Simulation summary

Task: estimate the hybrid DFT (HSE06) result for Ru4Ge3Si (#146) (biaxial ε∥ = -2%, (11-20) plane) (remark: doubtful: the step to a band edge, which was taken from another method's bands, may not hold here).
Answer: calculated Eg^dir 0.543 eV

Q: What does hybrid DFT (HSE06) give for Pb2F2ClBr (#99) (uniaxial [100] strain of +1.5%)?
A: The calculated Eg^dir is 4.061 eV.